compound  symmetry  case  experiment  method  remark  surface energy [J/m²]
Cd4 S3 Sn1 Te2  R3m  (11-20) facet, t_film = 4.1 Å  -  PET-OMat-S (machine-learned potential)  doubtful: the cells may differ in a second way, such as a distortion that only some of them made, so their differences needn't come from the stated change  0.03
Al3 Mn1 Si2 Zr3  P-62m  (10-10) facet, t_film = 17.0 Å  -  r2SCAN+rVV10  -  1.89
Y2ScIn2  P4/mbm  (100) surface, 3.9 Å film  -  PET-MAD-S 1.6 (machine-learned potential)  -  1.41
Cd1 O1  P63/mmc  (0001) facet, t_film = 7.1 Å  Cd1 O1 (Fm-3m): mean surface energy 0.5 J/m² (rough surface enthalpy from heat of dissolution of powder, heat of solution calorimetry)  WC  doubtful: it includes the strain energy of another functional's geometry  0.55
Ag1 In1 Ti1  P63/mmc  (11-20) facet, t_film = 7.0 Å  -  HSE12s  doubtful: it includes the strain energy of another functional's geometry  1.23
In1 Se1 Tl1  C2/m  (1 0 0) facet, t_film = 5.4 Å  -  r2SCAN  -  0.17
Sc3 Si2 Zn4  P-62m  (10-10) facet, t_film = 11.1 Å  -  LDA  doubtful: it includes the strain energy of another functional's geometry  2.02
Rh5 Si1 Zn4  P4/mmm  (1 1 0) facet, t_film = 4.2 Å  -  r2SCAN+SOC  doubtful: it includes the strain energy of another functional's geometry  1.88
Ag1 Ir2 Mg3  P4/mmm  (1 1 0) facet, t_film = 9.0 Å  -  MS-PBEl  doubtful: it includes the strain energy of another functional's geometry  1.52
Ag1 Al1 O2  I-42d  (1 1 0) facet, t_film = 7.0 Å  -  HISS  doubtful: it includes the strain energy of another functional's geometry  1.45
orthorhombic RhGe  -  (0 0 1) facet, t_film = 9.7 Å  -  PBEsol  -  1.83
In1 O4 Ta1  Cmmm  (1 0 0) facet, t_film = 16.9 Å  -  OFR2  doubtful: it includes the strain energy of another functional's geometry  2.29
Al1 Co1 Cu6  R-3m  (11-20) facet, t_film = 6.0 Å  -  SevenNet-l3i5 (machine-learned potential)  -  1.52
Ag3 Ba2 In6  P-62m  (10-10) facet, t_film = 7.4 Å  -  HISS  doubtful: it includes the strain energy of another functional's geometry  0.65
LuIrAl  P-62m  (10-10) surface, 12.0 Å film  -  PBEsol  -  1.81
Ag8 In2 Mg1  C2/m  (0 0 1) facet, t_film = 12.6 Å  -  r2SCAN  -  0.89